First-principles data

compound & case & theory & remark & result \\
\hline
Σ3 (111)[1-10] symmetric tilt grain boundary in bcc W & pulled along its normal at 0 K with the lateral lattice held, 30-site bicrystal 4.5 Å across at its narrowest with boundaries 14 Å apart, 520 eV cutoff, strain counted from the clean bicrystal's length & r2SCAN meta-GGA & not fully relaxed & largest interstitial hole radius at 24% strain, measured to the nearest atom centre 3.4 Å; largest lateral slip between neighbouring atoms (at 24% strain) 0.3 Å \\
the Σ5 (210)[001] symmetric tilt grain boundary in fcc Al & pulled along its normal at 0 K with the lateral lattice held, 32-site bicrystal 4.0 Å across at its narrowest with boundaries 15 Å apart, 450 eV cutoff, strain counted from the clean bicrystal's length & r2SCAN meta-GGA & not fully relaxed & largest interstitial hole radius at 18% strain, measured to the nearest atom centre 3.2 Å; largest lateral slip between neighbouring atoms (at 18% strain) 0.5 Å \\
the Σ3 (111)[1-10] symmetric tilt grain boundary in CsCl-type NiAl & pulled along its normal at 0 K with the lateral lattice held, 32-site bicrystal 4.0 Å across at its narrowest with boundaries 14 Å apart, 450 eV cutoff, strain counted from the clean bicrystal's length & r2SCAN meta-GGA & not fully relaxed & largest interstitial hole radius at 18% strain, measured to the nearest atom centre 2.9 Å; largest lateral slip between neighbouring atoms (at 18% strain) 0.1 Å \\
interstitial B at the Σ5 (310)[001] symmetric tilt grain boundary in bcc Mo & one B atom per 0.31 nm² of boundary, pulled along its normal at 0 K with the lateral lattice held, 52-site bicrystal 5.2 Å across at its narrowest with boundaries 13 Å apart, strain counted from the clean bicrystal's length & r2SCAN meta-GGA & not fully relaxed & largest interstitial hole radius at 18% strain, measured to the nearest atom centre 3.2 Å; largest lateral slip between neighbouring atoms (at 18% strain) 1.9 Å \\